Simulation summary

We ran G0W0 from r²SCAN (with r²SCAN's spin-orbit coupling added) on NaZn2AlS4 (I-4) and found that its computed G0W0+SOC direct band gap is 4.21 eV and its smallest vertical gap minus band gap by single-shot GW including spin-orbit effects is 0.00 eV.